{"formula": "GaN", "case": "Fe substituting for Ga complexed with an interstitial H atom, charge 0, spin 2, about Cs symmetry, nucleus: Ga with 4 N at 1.92 to 1.96 Å, 3.4 Å from the atom with the most spin", "xc": "PBEsol on HSE06 geometries", "⁶⁹Ga quadrupole coupling constant [MHz]": -4.61, "∫(ρ↑ − ρ↓) dV over the atom's Voronoi cell [electrons]": 0.014}